* O vacancy near the interface of SiO2 on Si0.75Ge0.25(110) strained to Si, 0.3 Å into the amorphous SiO2 from interface 1, at a site bonded to 2 Si: hybrid DFT (HSE06) (remark: one site in one model; one charge is only metastable; includes a wider rearrangement of the stack; this method missed its lab check) transition level above valence band of Si0.75Ge0.25 (0/-1) 2.62 eV, transition level below conduction band of Si0.75Ge0.25 (0/-1) -1.73 eV, transition level above valence band of amorphous SiO2 (0/-1) 6.43 eV, transition level below conduction band of amorphous SiO2 (0/-1) 1.04 eV, transition level above valence band of Si0.75Ge0.25 (0/-2) 1.79 eV, transition level below conduction band of Si0.75Ge0.25 (0/-2) -0.90 eV
* germanium interstitial (Ge_i) in the vicinity of the interface between HfO2/SiO2 and Si0.75Ge0.25(001) coherently strained to silicon, 0.9 Å into the Si0.75Ge0.25 from interface 4, the lower (001) face of Si0.75Ge0.25 against SiO2, bonded to 3 O at charge +2, bonded to 2 Si at charge -1: HISS (remark: one site in one model; a metastable level in HSE06; the same calculation in HSE06 missed its lab check) transition level above valence band of Si0.75Ge0.25 (+1/0) 0.04 eV
* interstitial H near the interface of pseudomorphic Si on Si0.75Ge0.25(001), 4.1 Å into the Si from interface 1, bonded to 2 Si at charge +1, bonded to 1 Si at charge -1: DFT (r2SCAN) (remark: one site in one model; a metastable level in HSE06; the same calculation in HSE06 missed its lab check) transition level above valence band of Si0.75Ge0.25 (+1/0) 0.39 eV, transition level above valence band of Si0.75Ge0.25 (0/-1) 0.34 eV